Calculated properties

- B3 AlSb, indium atom occupying an aluminum lattice site, 1 of 16 replaced: PET-OMat-S (machine-learned potential) substitution energy 0.15 eV
- orthorhombic Sc₃Al₂N₅ (Immm, orthorhombic): LDA mass density 4.325 g/cm3, average distance from each atom to its closest neighbor 2.106 Å, unit cell dimension a 3.023 Å, lattice parameter b 4.352 Å, c 15.11 Å, mean interatomic distance between aluminum and its 6 nearest neighbouring atoms 2.122 Å
- tetragonal Ti₂AgCu (P4mm, tetragonal), (110) facet, film thickness 8.9 Å: PET-OMAD-S (machine-learned potential) surface energy per unit area 1.84 J/m2
- monoclinic HfZrO₄ (Pc, monoclinic), copper atom occupying a zirconium lattice site, 1 of 4 replaced: MACE-MPA-0 (machine-learned potential) substitution energy 10.94 eV
- tetragonal Ba₄Sn₂TiRuO₁₂ (I4/mmm, tetragonal): AM05 net spin moment 0.10 μB/atom
- trigonal In₂AlP₂As (P3m1, trigonal), (11-20) facet, film thickness 4.2 Å: HSE06@PBE computed smallest direct gap 2.642 eV
- tetragonal LaAgAl₃ (I4mm, tetragonal): LDA (remark: doubtful: it includes the strain energy of another functional's geometry) formation energy from the elements -0.45 eV atom⁻¹
- orthorhombic TiTaW₂ (Cmm2, orthorhombic), (010) facet, film thickness 6.9 Å: PBE mean density of states in a window of roughly ±0.2 eV centred on EF 1.326 states/eV per atom
- monoclinic InAl₃O₆ (Cm, monoclinic), nitrogen atom occupying an oxygen lattice site (site 4 of 6), 5.56% N doping: PBEsol unit cell dimension a 12.30 Å, lattice parameter b 3.044 Å, c 5.854 Å, average of the 4 shortest interatomic distances from the doping site 2.054 Å, volumetric strain based on volume per atom 0.790 %
- B1 TiC, (110) facet, film thickness 19.9 Å: PBE average distance from each atom to its closest neighbor 2.133 Å, slab thickness between the outermost nuclei 18.36 Å, shortest nearest-neighbor distance 2.033 Å
- VIr3 (I4/mmm): AM05 mean density of states in a window of roughly ±0.4 eV centred on EF 0.805 states/eV per atom
- La₃Mg, thin (111)-oriented layer, slab thickness of about 12 Å: PBE vacuum work function 3.13 eV
- alpha-cristobalite SiO₂ (P4₁2₁2, tetragonal), neutral silicon-site vacancy, 24-atom supercell: PBE cell spin magnetic moment 4 Bohr magnetons, largest atomic spin magnetic moment 0.565 Bohr magnetons
- monoclinic YSc₄N₅ (C2/m, monoclinic), neutral scandium-site vacancy (site 2 of 2), 30-atom supercell: PBEsol avg. 1NN radial relaxation around the defect (+ outward, − inward) 0.166 Å, displacement d_max of the most displaced host atom 0.226 Å
- hexagonal diamond Si: GLLB-SC computed smallest direct gap 1.536 eV [measured: Si (Fd-3m): smallest direct gap = 3.5 eV (approximate value)]
- WZ AlAs, neutral arsenic-site vacancy, supercell of 48 atoms, under arsenic-rich conditions: PBE+D3 (remark: doubtful: it includes the strain energy of another functional's geometry) ΔEf 4.38 eV